Computed values

Cd$_{4}$ZnSe$_{5}$ (I$\bar{4}$m2, No. 119); PBEsol; formation energy -0.57 eV atom⁻¹
Pd$_{2}$Ni$_{2}$SnSi$_{3}$ (Pm, No. 6); PBEsol; D(E) averaged from about 0.2 eV below to about 0.2 eV above E$_{F}$ 0.279 states/eV per atom
Pt$_{3}$Pd$_{5}$ (Cmm2, No. 35), +2% biaxial strain in the (001) plane, other dimensions held; EAM (force field); strain energy E$_{s}$ 19.06 meV/atom; average in-plane stress (tensile positive) 9.647 GPa
LaB$_{2}$ (I4/mmm, No. 139); PBEsol; lowest optical phonon frequency at Γ (imaginary shown as negative) 159.6 cm⁻¹
LaYbAl$_{2}$O$_{6}$ (P$\bar{3}$m1, No. 164), at 10 GPa; PBEsol; a 3.456 Å; length of lattice vector c 11.23 Å; density ρ 6.602 g/cc; average nearest-neighbor distance ⟨d$_{NN}$⟩ 1.909 Å; average distance from the La site to its 6 nearest neighbors 2.309 Å
Li4SnO4 (I4/m); PBEsol; density ρ 3.503 g/cc; average nearest-neighbor distance ⟨d$_{NN}$⟩ 1.952 Å; a 7.648 Å; length of lattice vector c 3.411 Å; average distance from the Sn site to its 4 nearest neighbors 1.998 Å
InGaAlN$_{3}$ (P3m1, No. 156); r²SCAN; direction-averaged hole mass m$_{h}$ (harmonic mean) 0.647 m0
BaCaHf$_{2}$O$_{6}$ (Pm, No. 6); r²SCAN (remark: doubtful); direction-averaged hole mass m$_{h}$ (harmonic mean) 1.700 m0
Dy$_{7}$Eu$_{4}$Ni$_{4}$In$_{9}$ (Cmmm, No. 65); PBE+U; formation energy -0.44 eV atom⁻¹
SnGe$_{2}$C (P3m1, No. 156); PET-MAD-S 1.6 (machine-learned potential) (remark: doubtful: it includes the strain energy of another functional's geometry); formation energy 0.52 eV atom⁻¹
anhydrous calcium sulfate (CaSO$_{4}$) (Pmn2$_{1}$, No. 31); PBEsol; modulus of rigidity (Hill average) 25.62 GPa; Young's modulus (Voigt–Reuss–Hill average) 65.99 GPa [experiment: CaSO4 (anhydrite, Cmcm): shear modulus = 29.1 GPa (isotropic polycrystalline average), Young's modulus = 87 GPa]
Sc$_{2}$SeTe$_{2}$ (Cm, No. 8); r²SCAN (remark: doubtful); D(E) averaged from about 0.2 eV below to about 0.2 eV above E$_{F}$ 0.192 states/eV per atom
VPt$_{2}$Se$_{4}$Te$_{2}$ (P$\bar{3}$m1, No. 164); PBE+D3(BJ); total magnetic moment per atom 0.16 μB per atom
In$_{5}$P$_{4}$Sb (I$\bar{4}$m2, No. 119), -2% uniaxial strain along [100]; PET-MAD-S 1.6+D3(BJ) (machine-learned potential); volume per atom 26.7 A^3/atom
ZrTa2 (I4/mmm), +3% uniaxial strain along [001]; PET-MAD-S 1.6 (machine-learned potential); lowest optical phonon frequency at Γ (imaginary shown as negative) 125.4 cm⁻¹
HfGeZr2O8 (P1), +1.5% uniaxial strain along [100]; HSE06@PBE; computed smallest direct gap 5.757 eV
HfNbCN (R3m, No. 160), -1.5% uniaxial strain along [1-100]; LDA; D(E) averaged from about 0.2 eV below to about 0.2 eV above E$_{F}$ 0.315 states/eV per atom; average v$_{F}$ 6.969 10⁵ m/s; strain energy E$_{s}$ 3.721 meV/atom; applied uniaxial stress (σ > 0 for tension) -7.023 GPa
Cd$_{2}$SbCl (R3m, No. 160); PBE+D3(BJ); lowest optical phonon frequency at Γ (imaginary shown as negative) 19.79 cm⁻¹
manganese monotelluride (MnTe), 2D sheet; PBEsol; total magnetic moment per atom 0.73 μB per atom
YSi$_{2}$VO$_{8}$ (I$\bar{4}$m2, No. 119), on the lattice of InSi2VO8; PBEsol0; computed bandgap 2.98 eV
Mo$_{3}$TiS$_{8}$ (P$\bar{6}$m2, No. 187); r²SCAN+D3(BJ); volume per atom 18.1 A^3/atom
VGe$_{2}$Sb (P3m1, No. 156); r²SCAN+D3(BJ); volume per atom 22.5 A^3/atom
α-Sn (Fd-3m); LDA; D(E) averaged from about 0.2 eV below to about 0.2 eV above E$_{F}$ 0.029 states/eV per atom; modulus of rigidity (Hill average) 27.71 GPa; Young's modulus (Voigt–Reuss–Hill average) 69.15 GPa; C$_{11}$ 72.22 GPa; C$_{12}$ 32.37 GPa; C$_{44}$ 34.57 GPa [experiment: C11 = 69 GPa (gray tin, 300 K), C12 = 29.3 GPa (semiconducting form), C44 = 36.2 GPa (gray tin, 300 K); Sn (I41/amd): shear modulus = 18.4 GPa (cast); Sn (tetragonal, I41/amd): Young's modulus = 49.9 GPa]
NiAu (C2/m); LDA; total magnetic moment per atom 0.15 μB per atom